First-principles data

When KRuWO6 (space group F-43m) is calculated with DFT-r2SCAN, the volume is 13 Å³ per atom.